crystal & system & method & remark & shortest bond from adsorbate Si to surface Co [Å] & shortest bond from adsorbate Si to surface Si [Å] & Si-H bond length within the adsorbate [Å] & Si-I bond length within the adsorbate [Å] \\
\hline
SiH2I adsorbed on Si-terminated CoSi2(111) precovered with 2.7 Me-amd per nm² & 1.49 nm² cell, Me-amd: N,N'-dimethylacetamidinate & rev-vdW-DF2 & an adsorbed state may be short-lived; the layer has a lower arrangement that the search missed & 2.27 & 2.73 & 1.51 & 2.61 \\